{"formula": "La-Ru-Rh-Au compound La6Ru2RhAu", "sg": "R3", "case": "ruthenium-99 Mössbauer spectra", "xc": "r2SCAN meta-GGA", "average isomer shift relative to Ru metal [mm/s]": 0.21}
{"formula": "CaSn2Te3", "sg": "Immm", "xc": "HSE06 hybrid DFT", "calculated lowest direct bandgap [eV]": 0.97, "calculated E_gap with SO coupling [eV]": 0.75, "calculated direct band gap with SOC [eV]": 0.75}
{"formula": "InZnON", "sg": "Pmc2_1", "xc": "r2SCAN meta-GGA", "energy above the convex hull [meV per atom]": 58, "cohesive energy (E_coh) [eV/atom]": 3.68, "density [g/cc]": 6.31}
{"formula": "Rb2PbCoF6", "sg": "C2/m", "xc": "HSE06 hybrid DFT", "magnitude of the largest Co magnetic moment within atomic spheres [Bohr magnetons]": 2.65}
{"formula": "CsZnAcF6", "sg": "Imma", "xc": "r2SCAN meta-GGA", "Cs 5p orbital occupancy per atom": 5.9, "VBM-referenced center of mass of the occupied Cs 5p partial DOS [eV]": -5.49, "Zn 3d orbital occupancy per atom": 10, "VBM-referenced center of mass of the occupied Zn 3d partial DOS [eV]": -2.99, "Ac 6d orbital occupancy per atom": 0.8, "VBM-referenced center of mass of the occupied Ac 6d partial DOS [eV]": -3.19}
{"formula": "LiBi", "sg": "P4/mmm", "xc": "r2SCAN meta-GGA", "G [GPa]": 10.6, "modulus of elasticity in tension [GPa]": 29.1, "Poisson coefficient": 0.37, "density [g/cc]": 7.50, "bulk modulus −V(∂P/∂V) [GPa]": 36.1, "universal elastic anisotropy index": 2.9, "expt.": "density 7.43 g/cm³ (tetragonal, X-ray)"}
{"formula": "MnIr6Ga5", "sg": "Cmmm", "xc": "r2SCAN meta-GGA", "m(Mn) [Bohr magnetons]": 3.91}
{"formula": "Tl3Br5Cl", "sg": "C2/m", "xc": "r²SCAN+rVV10", "V/N [A^3/atom]": 33.0}
{"formula": "V-W-Mo compound V2W2Mo5", "sg": "P-1", "xc": "r2SCAN meta-GGA", "ΔHf [eV/atom]": -0.07}
{"formula": "ruthenium gallium germanide Ru3Ga2Ge", "sg": "Cmmm", "xc": "r2SCAN meta-GGA", "V/N [A^3/atom]": 13.5}
{"formula": "lithium gadolinium copper phosphide LiGdCu2P2", "sg": "P-3m1", "xc": "r2SCAN meta-GGA", "Gd 5d orbital occupancy per atom": 2.2, "Gd 4f orbital occupancy per atom": 7.1, "gadolinium 4f band centre (filled states only, Fermi level at zero) [eV]": -5.50, "Cu 3d orbital occupancy per atom": 9.7, "copper 3d band centre (filled states only, Fermi level at zero) [eV]": -3.67, "P 3p orbital occupancy per atom": 4.2}
{"formula": "RbMgN2H3", "sg": "Pnma", "xc": "r²SCAN+rVV10", "Rb 4p orbital occupancy per atom": 6.0, "VBM-referenced center of mass of the occupied Rb 4p partial DOS [eV]": -10.81, "N 2p orbital occupancy per atom": 4.7, "VBM-referenced center of mass of the occupied N 2p partial DOS [eV]": -2.42, "H 1s orbital occupancy per atom": 0.4, "VBM-referenced center of mass of the occupied H 1s partial DOS [eV]": -5.87}